Computed values

crystal, symmetry, system, method, remark, A_iso(¹³⁹La) [MHz], axial component T of the ¹³⁹La A-tensor (A∥ = a_iso + 2T) [MHz]
hexagonal lanthanum(III) oxide, P-3m1, "H interstitial defect neighboring a vacant O site (H_{i}–Va_{O}), charge -3, spin 1, on the O site with 4 La at a mean 2.39 Å, about C3v symmetry, nucleus: La with 7 O at 2.34 to 2.76 Å, 4.02 Å from the atom with the most spin, mean of 6 alike", r2SCAN on HSE06 geometries, "hardly checked against measurements for such a metal; not fully relaxed; the orbital term is left out, and may be large; the isotropic part lacks core polarization", 3.51, 0.13